With r2SCAN, we obtain for tetragonal TaNi3Al2 (P4/mmm, #123) a second-order elastic constant C11 of 234 GPa, a second-order elastic constant C12 of 186 GPa, a second-order elastic constant C13 of 162 GPa, a second-order elastic constant C33 of 265 GPa, a second-order elastic constant C44 of 131 GPa and a second-order elastic constant C66 of 106 GPa.
With r²SCAN+rVV10, we obtain for orthorhombic InAlS3 (Cmc21, #36) a second-order elastic constant C11 of 119 GPa, a second-order elastic constant C12 of 20.7 GPa, a second-order elastic constant C13 of 32.6 GPa, a second-order elastic constant C22 of 39.6 GPa, a second-order elastic constant C23 of 12.3 GPa and a second-order elastic constant C33 of 127 GPa.
Calculations on BaGaF5 (P21) with r2SCAN yield a second-order elastic constant C44 of 26.1 GPa, a second-order elastic constant C55 of 25.7 GPa, a second-order elastic constant C66 of 21.9 GPa, a second-order elastic constant C15 of -0.6 GPa, a second-order elastic constant C25 of -0.7 GPa and a second-order elastic constant C35 of 2.2 GPa.
Calculations on Ba3Sr(C2O4)4 (P1) with r2SCAN yield a second-order elastic constant C11 of 83.9 GPa, a second-order elastic constant C12 of 40.0 GPa, a second-order elastic constant C13 of 26.3 GPa, a second-order elastic constant C22 of 49.0 GPa, a second-order elastic constant C23 of 27.6 GPa and a second-order elastic constant C33 of 89.6 GPa.
Calculations on orthorhombic VFeNiIr (Pmmm, #47) with r2SCAN yield a second-order elastic constant C11 of 316 GPa, a second-order elastic constant C12 of 177 GPa, a second-order elastic constant C13 of 168 GPa, a second-order elastic constant C22 of 364 GPa, a second-order elastic constant C23 of 166 GPa and a second-order elastic constant C33 of 298 GPa.
With r2SCAN, we obtain for rhombohedral titanium (R-3m, #166) a second-order elastic constant C11 of 189 GPa, a second-order elastic constant C12 of 92.6 GPa, a second-order elastic constant C13 of 70.7 GPa, a second-order elastic constant C33 of 200 GPa, a second-order elastic constant C44 of 44.9 GPa and a second-order elastic constant C14 of 7.8 GPa.
With r²SCAN+U, we obtain for Rb2NaMnO4 (P21/m) a second-order elastic constant C44 of 15.8 GPa, a second-order elastic constant C55 of 22.4 GPa, a second-order elastic constant C66 of 5.8 GPa, a second-order elastic constant C15 of 1.2 GPa, a second-order elastic constant C25 of 1.9 GPa and a second-order elastic constant C35 of 7.2 GPa.
With r2SCAN, we obtain for rhombohedral CaPt3 (R-3m, #166) a second-order elastic constant C11 of 261 GPa, a second-order elastic constant C12 of 117 GPa, a second-order elastic constant C13 of 109 GPa, a second-order elastic constant C33 of 296 GPa, a second-order elastic constant C44 of 54.0 GPa and a second-order elastic constant C14 of 13.1 GPa.